Task: estimate the DFT (r2SCAN) result for the Si(100)/Sc3Si5 interface, with segregated N.
Answer: interface energy 0.70 J/m²